First-principles data

At the DFT-r2SCAN level, the (11-20) surface of Hf2CN (R-3m) (6.4 Å film) shows a WF of 3.39 eV. At the DFT (LDA) level, the (100) surface of AuCu (Pmmn) (8.4 Å film) shows a WF of 5.14 eV. According to DFT-PBEsol, a (010) slab of orthorhombic GeSi₄C (Imm2) (5.5 Å film) has a WF of 4.83 eV. According to DFT-PBEsol, a (001) slab of cubic NiS (Fm3̄m) (9.3 Å film) has a WF of 5.20 eV. According to DFT-PBEsol, a (11-20) film of PdAu (about 8 Å thick, with Cu for the outermost Au) has a WF of 4.83 eV. At the RPBE level, the (111) surface of Tl (Im-3m) (5.7 Å film) shows a WF of 3.47 eV. Experiment gives Tl (β, Im-3m) a work function of 3.78 eV (polycrystal, 533 K, photoemission). According to DFT-PBEsol, a (100) slab of monoclinic MnFe₆ (C2/m) (13.1 Å film) has a WF of 4.40 eV. According to PW91, a (100) film of TiSi (about 10 Å thick, with V for the outermost Si) has a WF of 3.90 eV.